PBEsol+U run on Al2AuCuS4 (I-4) (remark: doubtful: the cell and its end members may not have kept one structure) finished: energy of mixing from CuAlS2 and AuAlS2 in the I-42d structure = -1.135 meV/atom